DFT results

Within r2SCAN, a Zn atom (bonded to 5 O; 2.74 Å from the defect) at interstitial H (charge +1; as a hydroxyl; nearest metals Ga at 2.5 Å, In at 2.7 Å, Zn at 2.7 Å, In at 2.9 Å and Ga at 2.9 Å) in a-InGaZnO (In:Ga:Zn = 1:2:1) (remark: such values missed their lab check; a learned potential made the glass) is found to have a quadrupole coupling C_Q of ⁶⁷Zn of 19.7 MHz and a field-gradient asymmetry η of 0.46.

the Sc-terminated ScSi(010) slab with Mo substituted at one Sc site 2.6 Å below the surface (axes c < a < b) was studied in rev-vdW-DF2 (remark: this method missed its lab check on pure metals; run without spin, though it may be magnetic), where its substitution energy (Mo taken from solid Mo, Sc returned to solid Sc) equals 1.67 eV.

Within optB88-vdW on rev-vdW-DF2 geometries, an ordered monolayer of the carboxylic acid C12H24O2 (R-COOH → RCOO* + H*, R = undecyl, H* on a surface anion) on bare (101)-oriented anatase TiO2 substrate (packing density 5.17 molecules/nm², 2 per supercell) (remark: this kind of calculation missed its lab check; such changes were mostly too negative) is found to have a change in work function on coating (the step in the vacuum level, with no band bending) of -0.86 eV.

A Zn atom (bonded to 4 O at 1.95 to 2.05 Å) in a-InGaZnO4 model prepared by cooling at 270 K/ps (defect-free, melt-quenched sample 5) was studied in HSE06 on r2SCAN geometries (remark: such values missed their lab check; a learned potential made the glass), where its quadrupole coupling C_Q of ⁶⁷Zn equals 21.2 MHz.